Calculated properties

| crystal | symmetry | method | atomic volume [Å³/atom] |
|---|---|---|---|
| Mn2CoSi | I4/mmm | r2SCAN | 11.4 |
| AlTaVO$_6$ | P4$_2$nm, no. 102 | r2SCAN+U | 10.1 |